Compound, System, Method, Result
reactant complex of the gas-phase ligand exchange Cu(acac)2 + Al(C2H5)3 → Cu(C2H5)(acac) + Al(C2H5)2(acac), doublet; acac: acetylacetonate, ωB97X-D3(BJ), aluminum–oxygen distance for the bond that the reaction forms 1.95 Å; bond order (Mayer) of the Al–O bond formed on going from reactants to products 0.39
Al(CH3)2Cl + H2O2 → Al(CH3)(OOH)Cl + CH4 (gas-phase protonolysis), -, ωB97X-D3(BJ), newly formed Al–O bond distance in product 1 1.78 Å; MBO(Al–O) for the new bond in the first product 1.36; Hirshfeld charge q(Al) in the first product 0.54 e; length of the newly formed H–C bond in the second product 1.10 Å; MBO of the newly formed H–C bond in product 2 1.00